clean Si(001)-2×1 terminated by a monolayer of Ge, reaction SiH4(g) → SiH3* + H* (dissociative adsorption) at the two atoms of one dimer (bare Ge and bare Ge), 2.36 nm² slab cell by transition-state theory on HSE06-D3(BJ)//r2SCAN+rVV10 (remark: r2SCAN+rVV10 missed its lab check on barriers) -> log10 k (s⁻¹) for barrier crossing from the adsorbed state, 800 °C 9.2, log10 k (s⁻¹) for barrier crossing from the adsorbed state, 1000 °C 9.6
otherwise H-covered GaN(0001), reaction OH* + H* → H2O(g) (recombinative desorption) at two neighbouring top atoms (Ga-OH and Ga-H), H on three top atoms in four, 1.05 nm² cell by transition-state theory on rev-vdW-DF2//r2SCAN+rVV10 (remark: r2SCAN+rVV10 missed its lab check on barriers; the products lie above the transition state) -> lg(k/s⁻¹) at 700 °C 5.4, lg(k/s⁻¹) at 900 °C 6.7, lg(k/s⁻¹) at 1100 °C 7.6
otherwise unpassivated Si(001)-(2×1), reaction CH2* → CH* + H* (decomposition of an adsorbed fragment; the group's H moves to a surface Si atom that is two bonds from its site) bridging the two atoms of one dimer (Si and Si), 2.36 nm² slab cell by transition-state theory on HSE06-D3(BJ)//r2SCAN+rVV10 (remark: r2SCAN+rVV10 missed its lab check on barriers) -> lg(k/s⁻¹) at 400 °C -4.7, lg(k/s⁻¹) at 600 °C -0.6, lg(k/s⁻¹) at 800 °C 2.0, lg(k/s⁻¹) at 1000 °C 3.8
AlN(10-10) surface, no adsorbates or surface termination groups, reaction Hf(NMe2)4 → Hf(NMe2)3* + NMe2* (dissociative adsorption), 0.93 nm² slab cell by transition-state theory on ωB97M-V//r2SCAN+rVV10 (remark: r2SCAN+rVV10 missed its lab check on barriers; a barrierless path may exist; a higher saddle may lie on the way; a lower path may exist; crowded by its periodic images; the saddle covers only a later part of the step) -> log10 of the rate constant in s⁻¹ from the start of the path at 100 °C 8.8, log10 of the rate constant in s⁻¹ from the start of the path at 200 °C 9.7, log10 of the rate constant in s⁻¹ from the start of the path at 300 °C 10.3, log10 of the rate constant in s⁻¹ from the start of the path at 400 °C 10.7
clean Si(001)-(2×1) under −3.0% biaxial strain, reaction Sb (adatom) + Si (top layer) → Sb (top layer) + Si (adatom) (an adatom's exchange into the top layer), 2.22 nm² slab cell by transition-state theory on HSE06-D3(BJ)//r2SCAN+rVV10 (remark: not checked against measurements) -> lg(k/s⁻¹) at 400 °C 5.0, lg(k/s⁻¹) at 600 °C 6.9, lg(k/s⁻¹) at 800 °C 8.0, lg(k/s⁻¹) at 1000 °C 8.8
clean (10-10) surface of InN, reaction Zn (adatom) + In (top layer) → Zn (top layer) + In (adatom) (an adatom's exchange into the top layer), 1.61 nm² slab cell by transition-state theory on RPBE//r2SCAN+rVV10 (remark: not checked against measurements) -> lg(k/s⁻¹) at 400 °C 6.3, lg(k/s⁻¹) at 550 °C 7.5, lg(k/s⁻¹) at 700 °C 8.3
Ge(110) with H termination away from the reaction site, reaction CH3* + H* → CH4(g) (recombinative desorption) at two bonded surface atoms (Ge-CH3 and Sn-H), 1.36 nm² slab cell by transition-state theory on rev-vdW-DF2//r2SCAN+rVV10 (remark: r2SCAN+rVV10 missed its lab check on barriers; a higher saddle may lie on the way; the surface rearranged as it relaxed) -> lg(k/s⁻¹) at 300 °C -2.3, lg(k/s⁻¹) at 400 °C 0.0, lg(k/s⁻¹) at 500 °C 1.8
OH-terminated amorphous Ta2O5 (4.7 OH/nm²), reaction O-H* + AlEt3 → O-AlEt2* + C2H6 (first ligand exchange), 1.27 nm² slab cell by transition-state theory on r2SCAN+rVV10 (remark: this method missed its lab check on barriers; one patch of a glass that a learned potential made) -> log10 k (s⁻¹) for barrier crossing from the adsorbed state, 100 °C 8.8, log10 k (s⁻¹) for barrier crossing from the adsorbed state, 200 °C 9.4, log10 k (s⁻¹) for barrier crossing from the adsorbed state, 300 °C 9.7, log10 k (s⁻¹) for barrier crossing from the adsorbed state, 400 °C 10.0
Ta(110) with 3.3 Cl per nm² on its terrace, etch step *TaO + *Cl → TaOCl(g) (the Ta is an adatom, and takes Cl from the terrace), 1.23 nm² cell by transition-state theory on r2SCAN+rVV10 (remark: not checked against measurements; a higher saddle may lie on the way; the products lie above the transition state) -> log10[k(25 °C)/s⁻¹] for crossing the barrier 6.0, log10[k(250 °C)/s⁻¹] for crossing the barrier 8.9, log10[k(600 °C)/s⁻¹] for crossing the barrier 10.5
α-cristobalite SiO2(101) surface with a coverage of 4.9 Cl/nm², etch step (*O)3SiCl + HF(g) + HF(g) → (*O)3SiF + HCl(g) + HF(g) (HF replacing Cl, with a second HF as the proton's relay), periodic slab with a lateral area of 1.63 nm² by transition-state theory on HSE06-D3(BJ)//r2SCAN+rVV10 with a CCSD(T) cluster correction (remark: r2SCAN+rVV10 missed its lab check on barriers) -> log₁₀ of the surface reaction rate constant k (s⁻¹) from the adsorbed state at 25 °C -10.6, log₁₀ of the surface reaction rate constant k (s⁻¹) from the adsorbed state at 250 °C -1.4, log₁₀ of the surface reaction rate constant k (s⁻¹) from the adsorbed state at 600 °C 3.4
otherwise H-passivated Ge(001)-2×1 surface, reaction SiH2Cl* → SiH* + HCl(g) (elimination from an adsorbed fragment; the group's Cl leaves with one of its own H atoms) at the two atoms of one dimer (Ge-SiH2Cl and Ge-H), 2.56 nm² slab cell by transition-state theory on rev-vdW-DF2//r2SCAN+rVV10 (remark: not checked against measurements) -> log10 of the rate constant in s⁻¹ from the start of the path at 300 °C -8.7, log10 of the rate constant in s⁻¹ from the start of the path at 400 °C -5.4, log10 of the rate constant in s⁻¹ from the start of the path at 500 °C -2.9
Rh(111) bearing 1.0 terrace Cl per nm², etch step *RhCl2 + *Cl → RhCl3(g) (the Rh is an adatom, and takes Cl from the terrace), lateral cell area of 0.99 nm² by transition-state theory on r2SCAN+rVV10 (remark: not checked against measurements; a higher saddle may lie on the way; r2SCAN+rVV10's magnetism here may be an artefact; the products lie above the transition state) -> log10[k(25 °C)/s⁻¹] for crossing the barrier 5.6, log10[k(250 °C)/s⁻¹] for crossing the barrier 8.7, log10[k(600 °C)/s⁻¹] for crossing the barrier 10.3